Computed values

Calculations on Sc8AsP3Te4 (space group R-3m, No. 166) with r2SCAN yield an average interband ε₂ between 800 and 2500 nm of 4.1. With r2SCAN, we obtain for PdAu8Al2 (space group C2/m, No. 12) an average interband ε₂ between 800 and 2500 nm of 37. With r2SCAN, we obtain for La4SiN2 (space group Cmcm, No. 63) an average interband ε₂ between 800 and 2500 nm of 18. Calculations on Pd7Ga2Sn (space group I4/mmm) with r2SCAN yield an average interband ε₂ between 800 and 2500 nm of 50. With r2SCAN, we obtain for Zr4TiSiSb2 (space group I4/mcm) an average interband ε₂ between 800 and 2500 nm of 37. With r2SCAN, we obtain for MgAu5Ga (space group P4/mmm) an average interband ε₂ between 800 and 2500 nm of 27. With r2SCAN, we obtain for SrPd12P6 (space group R-3m, No. 166) an average interband ε₂ between 800 and 2500 nm of 37. With r2SCAN, we obtain for Zr4CrZn3 (space group P4/mmm, No. 123) an average interband ε₂ between 800 and 2500 nm of 32. Calculations on Zr3NbAl12 (space group P4mm, No. 99) with r2SCAN yield an average interband ε₂ between 800 and 2500 nm of 26. With r2SCAN, we obtain for Sc6CuAs2 (space group P-62m) an average interband ε₂ between 800 and 2500 nm of 22. Calculations on La2InSn5 (space group Pbam) with r2SCAN yield an average interband ε₂ between 800 and 2500 nm of 61. With r2SCAN, we obtain for CuSeS (space group Pmn21, No. 31) an average interband ε₂ between 800 and 2500 nm of 10. Calculations on LaPdO3 (space group R-3c) with r2SCAN yield an average interband ε₂ between 800 and 2500 nm of 5.5. With r2SCAN, we obtain for MnRhSi (space group P-62m, No. 189) an average interband ε₂ between 800 and 2500 nm of 25. With r2SCAN, we obtain for TiTa5Ru6 (space group Immm, No. 71) an average interband ε₂ between 800 and 2500 nm of 37. Calculations on CuZn3 (space group P63/mmc, No. 194) with r2SCAN yield an average interband ε₂ between 800 and 2500 nm of 2.5.